crystal  symmetry  method  remark  enthalpy of formation [eV per atom]  experiment
CrFeNi4S8  F-43m  AM05  doubtful: it includes the strain energy of another functional's geometry  -0.38  -
SnSeO4  Pnma  rSCAN  doubtful: it includes the strain energy of another functional's geometry  -0.95  -
Si4Ge3C  P-43m  DFT-PBEsol  -  0.22  -
VB  Fm-3m  PET-MAD-S 1.6 (machine-learned potential)  -  -0.42  VB (Cmcm): formation enthalpy -33.1 kcal/mol (298 K)